First-principles data

ordered W0.5Mo0.5Te2 (P-6m2, No. 187), Mo_i^{0}, 24-atom supercell, elemental reference states; rev-vdW-DF2; formation enthalpy 2.88 eV
La2Ti2O7 (Cmc2_1, No. 36); HSE03; calculated widest DOS gap near the Fermi level E_F 4.143 eV; calculated HOMO-LUMO gap 4.143 eV [lab value: La2Ti2O7 (monoclinic perovskite, P21): band gap = 3.8 eV]
Ag2In3 (P-3m1, No. 164); DFT (PBEsol); lowest zone-centre optic mode frequency (negative when imaginary) 51.60 1/cm
GaAl4P4As (Cm, No. 8); MACE-MPA-0 (machine-learned potential); Debye temperature Θ_D from the average sound velocity 458.3 K
B2Te5(100) surface (I4/m, No. 87), film thickness 3.8 Å; DFT (PBEsol) (remark: doubtful: the cell's symmetry or starting geometry may have kept it from a lower structure); workfunction 5.13 eV
MgCdZn2O4 (Amm2, No. 38), Ga_Cd, 1/4 substitution; DFT (r2SCAN); substitutional energy -1.57 eV
Sc3MgC (Pm-3m); SevenNet-l3i5 (machine-learned potential); incompressibility 89 GPa
L12 HfRh3, V_Rh^{0}, 32-atom supercell; DFT (r2SCAN); mean outward relaxation of the nearest neighbours around the defect -0.013 Å; max. displacement of host atoms 0.043 Å
InGa6As2Sb5 (R3m, No. 160), Se_Sb (site 2 of 5), x_Se = 20%; LAK; DOS within ~0.4 eV of E_F 0.119 states/eV per atom
SbI3F8 (P-1, No. 2); PBE+D3(BJ) (remark: doubtful); theoretical density 4.073 g/cm³; a-axis lattice constant 5.889 Å; cell length b 6.363 Å; unit cell dimension c 7.263 Å
LiGaSe2, (11-20) film, about 8 Å thick (on the ordered crystal's own axes); hybrid DFT (HSE06); E_vac − E_CBM 4.12 eV
α-SnSe, 2D sheet, thickness of 3 layers; DFT-LDA (remark: doubtful); m_h* (harmonic average over directions) 0.209 m0
YTiSi (P4/nmm), neutral H interstitial, 24-atom cell, from the pure elements; DFT (PBE); formation enthalpy -0.74 eV
BaSnO2 (P2_1/c, No. 14); DFT (PBEsol); ε(0) 17.0
Al2Ga2SbAs3 (Cmm2, No. 35); DFT-LDA; electron band mass 0.06 m0
IrNi2Cu(110) surface (Pmmm, No. 47), film thickness 8.5 Å; MACE-MPA-0 (machine-learned potential); surface energy 1.80 J m⁻²
CsYCdTe3 (Cmcm); DFT (PBE); V/N 39.1 Å^3/atom
Ga2NP (R3m), (11-20) surface, 3.5 Å film; optB88-vdW; E_vac − E_CBM 3.55 eV
β-NaS (P6_3/mmc, No. 194), S_Na^{0} (site 2 of 2), 32-atom cell, Na-rich growth conditions; DFT (PBEsol); formation enthalpy 4.46 eV
HfTaS2Te2, 2D sheet; DFT (PBE) (remark: doubtful); DOS within ~0.4 eV of E_F 0.442 states/eV per atom
WGe2 (Immm), Hf substituting for W, under +0.8% of biaxial strain in the (100) plane, 1 in 9; DFT (PBE); DOS within ~0.4 eV of E_F 0.315 states/eV per atom
MgZnAl4Se8 (F-43m); DFT (PBEsol); speed of sound (longitudinal, polycrystalline) 4.952 km/s; polycrystalline shear wave velocity 2.606 km/s; Debye temperature Θ_D from the average sound velocity 311.8 K
Bi3SbSe3Te3 (Pm, No. 6), 2D sheet, 1-layer slab; PBE+D3(BJ); calculated band gap 0.91 eV
Cs5RbCl6 (P-3m1, No. 164), H_i^{0}, 36-atom supercell; DFT-LDA; calculated HOMO-LUMO gap 1.942 eV